Calculated properties

At the DFT-PBEsol level, Cd2Pb3S3Se2 in Imm2, no. 44 (remark: doubtful: the gap is so narrow that the bands may be inverted) shows a CBM effective mass of 0.29 m₀.

According to DFT-r2SCAN, Nb2Fe3Sn2 in R3m, no. 160 has a CBM effective mass of 0.40 m₀.

At the DFT-r2SCAN level, Ga3Al3Sb2PAs3 in Cm, no. 8 (+3% uniaxial deformation along [100]) shows a CBM effective mass of 0.24 m₀.

At the DFT-PBEsol level, Cs3K2AuBi2 in R-3m, no. 166 (applied [0001]–[11-20] shear of +5.4%) shows a CBM effective mass of 0.15 m₀.

According to DFT-r2SCAN, Cs2HfBr5I in I4mm (-2% biaxial strain in the (110) plane) (remark: doubtful) has a CBM effective mass of 1.52 m₀.

According to DFT-r2SCAN, CuHgScTe3 in Cm, no. 8 (remark: doubtful) has a CBM effective mass of 0.84 m₀.

At the DFT-r2SCAN level, C10H4Cl2N2S in P-1, no. 2 (under an applied pressure of 3 GPa) (remark: doubtful) shows a CBM effective mass of 1.80 m₀.

At the TASK level, ordered Ba0.25Ca0.75MgBiH in I4mm, no. 107 shows a CBM effective mass of 0.37 m₀.

According to DFT-PBEsol, RbAsBr4 in C2, no. 5 has a CBM effective mass of 0.70 m₀.

Experiment gives ZnS (hexagonal (C6v)) at ambient pressure an electron mass of 0.28 m_e (single crystal). According to DFT-PBEsol, ZnS in P6_3mc, no. 186 (under an applied pressure of 5 GPa) has a CBM effective mass of 0.18 m₀.

According to SCAN+rVV10, ordered Mg0.5Hg0.5S in C2/c, no. 15 (remark: doubtful) has a CBM effective mass of 0.31 m₀.

At the DFT-r2SCAN level, Ga4Al3NP6 in R3m, no. 160 shows a CBM effective mass of 0.25 m₀.

At the DFT-r2SCAN level, Cu2MnZrS4 in Fmm2 shows a CBM effective mass of 0.62 m₀.

At the DFT-PBEsol level, InAl5P6 in C222, no. 21 (remark: doubtful) shows a CBM effective mass of 0.33 m₀.

At the DFT (LDA) level, LiAlSe2 in I-42d shows a CBM effective mass of 0.39 m₀.

At the DFT-HSE06 level, K2TlAs in Amm2, no. 38 shows a CBM effective mass of 0.63 m₀.

According to rVV10, C7H8O2Se in P-1, no. 2 has a CBM effective mass of 2.27 m₀.

At the rVV10 level, C4H8N2O2Se in P-1, no. 2 (under an applied pressure of 4.5 GPa) (remark: doubtful: the cell isn't fully relaxed) shows a CBM effective mass of 3.25 m₀.

According to PBEsol+SOC, ordered Mg0.5Cd0.5O in P4/nmm, no. 129 has a CBM effective mass of 0.22 m₀.

According to DFT (LDA), Sb4TeSe3Cl4 in P3m1 has a CBM effective mass of 0.21 m₀.

At the EV93 level, RbTaP2O8 in C2/m, no. 12 (under uniaxial strain of +1.5% in the [001] direction, other dimensions fixed) (remark: doubtful) shows a CBM effective mass of 1.16 m₀.

At the DFT-r2SCAN level, Ga6AlPSb6 in Imm2 (-3% biaxial strain in the (001) plane, other dimensions held) shows a CBM effective mass of 0.27 m₀.

At the vdW-DF3-opt1 level, C2H5N3O3 in Cc, no. 9 shows a CBM effective mass of 2.21 m₀.

According to revTPSS, a two-dimensional (2D) nanosheet of ordered W0.5Mo0.5S1.5Se0.5 (uniaxially strained in-plane by +1%, normal to a shortest lattice vector) has a CBM effective mass of 0.39 m₀.